formula; symmetry; method; result
YVSbO6; Cc; r2SCAN+U; average spin moment per V atom including induced moments 1 μB
CdMn3I8; R-3m; r2SCAN+U+rVV10; average spin moment per Mn atom including induced moments 5 μB
EuAsO2Cl; P21/m; r2SCAN+U; average spin moment per Eu atom including induced moments 6.99 μB
ZnRu2O6; P42/mnm; r²SCAN; average spin moment per Ru atom including induced moments 2.21 μB